DFT results

Ni2Al3 (P-3m1), O at a vacancy of Ni near Ni on Al's site, replacing one 2d Al atom / RPBE (remark: not checked against measurements) / formation energy relative to that of interstitial O next to a vacancy of Al, vacancy on the 2d Al site: -0.62 eV